Simulation summary

At the r2SCAN ΔSCF on r2SCAN+rVV10 geometries level, a surface Ir atom (bonded to H and 9 Ir; 0.1 Å above the adsorbate-free surface's top heavy atom) beside the adsorbed product of the step OH* → O* + H* (earlier: OH is adsorbed alone) on bare (111)-oriented iridium surface (coverage = 0.98/nm2) (remark: the product may have lower forms) shows an Ir 4f7/2 core-level binding energy relative to EF (calibrated against one experimental peak) of 60.49 eV, an Ir 4f7/2 binding energy shift relative to the substrate peak of -0.32 eV, an initial-state contribution to the substrate-referenced iridium 4f7/2 binding-energy shift of -0.49 eV and an Ir 4f7/2 final-state shift vs. the substrate line of 0.17 eV.